According to r2SCAN, an In atom (with a share of the trapped electrons; neighbours O at 2.11, 2.20 and 2.37 Å; nearest metal Zn at 2.81 Å; 2.67 Å from the defect) at an O vacancy holding one H (charge -1; as H on metal; the missing O was bonded to 1 In, 1 Ga and 1 Zn; nearest metals Zn at 1.6 Å, Ga at 2.1 Å, In at 2.7 Å, In at 3.6 Å and In at 3.7 Å) in amorphous InGaZnO4 with a low mass density of 5.24 g cm⁻³ (remark: not checked against measurements; a learned potential made the glass; metals trap two of the electrons, and in HSE06 such forms are almost never as stable as charge +1; includes a lasting rearrangement of the glass; without the cell's charged background, about 0.2 eV higher per unit of positive charge; with the core hole its sign may differ) has an initial-state In 1s binding-energy shift (relative to its element's mean in the defect-free film) of 0.33 eV and an initial-state In 1s binding-energy shift (relative to the same atom without the defect) of 0.28 eV.